Simulation summary

r2SCAN+rVV10 gives tetragonal P42/nmc ZrO2 with Al substituting 6.25% of the cation sites and charge-compensating vacancies on 1.56% of the O sites (clamped to the polar phase's (111) plane at +3% biaxial strain, in its own lowest orientation, one quasi-random Zr30Al2O63 cell) (remark: the tetragonal cell is distorted, and is tetragonal only on average) a volume/cation of 34.27 Å³ and a σ_∥ (mean in-plane stress, tensile positive) of 3.9 GPa.
r2SCAN+rVV10 gives non-polar orthorhombic (Pbcn) HfO2 (clamped to the polar phase's (111) plane at +2% biaxial strain, in its own lowest orientation) a volume/cation of 35.77 Å³ and a σ_∥ (mean in-plane stress, tensile positive) of 0.6 GPa.